Calculated properties

With PET-MAD-S 1.6 (machine-learned potential), we obtain for YRu₃Si₂ in P6/mmm (-1% biaxial strain in the (10-10) plane) an E_strained − E_unstrained of 3.361 meV atom⁻¹ and an avg. in-plane stress (+ = tension) of -3.436 GPa.

With r2SCAN, we obtain for LaCuAg₃Si₂ in Amm2 (+1.5% biaxial strain in the (001) plane) (remark: doubtful) an E_strained − E_unstrained of 2.819 meV atom⁻¹.

Calculations on NiAs-type palladium monotelluride (+1.12% shear strain between [1-100] and [0001]) with SevenNet-l3i5 (machine-learned potential) yield an E_strained − E_unstrained of 0.134 meV atom⁻¹ and a shearing stress of 0.173 GPa.

Calculations on Ag₂CuAl₄ in R3m (-1% biaxial strain in the (0001) plane) with EAM (force field) (remark: doubtful: it relaxed to a cell whose proportions differ from the given one's by over 8%) yield an E_strained − E_unstrained of 1.879 meV atom⁻¹ and an avg. in-plane stress (+ = tension) of -1.868 GPa.

With PET-MAD-S 1.6 (machine-learned potential), we obtain for Ga₃AlN₄ in P3m1 (+1.6% uniaxial strain along [0001]) an E_strained − E_unstrained of 3.138 meV atom⁻¹ and a uniaxial stress (tension positive) of 5.570 GPa.

Calculations on stannite-type copper zinc germanium selenide (+1% biaxial strain in the (100) plane) with r2SCAN yield an E_strained − E_unstrained of 1.098 meV atom⁻¹ and an avg. in-plane stress (+ = tension) of 0.799 GPa.

With CHGNet 0.3.0 (machine-learned potential), we obtain for MgPb₃S₂SeTe in I4mm (-0.8% uniaxial strain along [110]) an E_strained − E_unstrained of 0.089 meV atom⁻¹ and a uniaxial stress (tension positive) of -0.123 GPa.

With r2SCAN, we obtain for AgCuAu3Sn3 in P3m1 (-1.5% biaxial strain in the (10-10) plane) (remark: doubtful) an E_strained − E_unstrained of 2.428 meV atom⁻¹.